First-principles data

Task: estimate the r²SCAN+SOC result for Pb3SnS4 in C2/m (-1.5% biaxial strain in the (001) plane).
Answer: volume per atom 25.5 Å3/atom